| formula | symmetry | system | theory | work function [eV] |
|---|---|---|---|---|
| triclinic Hf11N12 | P-1 | (001) surface plane | PBEsol | 2.47 |